* Ru (space group P63/mmc, no. 194), ordered alloy with Si on 1 of 16 Ru sites, neutral Ru15Si cell of symmetry P-6m2, in tension along [0001], other stresses relaxed: r²SCAN (remark: run without spin, though a magnetic state lies lower at the highest stress) Ru-Si bond length (most elongated bond of this type) under a tensile strain of 10% 2.876 angstrom, Ru-Si bond length (most elongated bond of this type) under a tensile strain of 11.2% 2.917 angstrom, Ru-Si bond length (most elongated bond of this type) under a tensile strain of 12.5% 2.970 angstrom, Ru-Si bond length (most elongated bond of this type) under a tensile strain of 15% 3.058 angstrom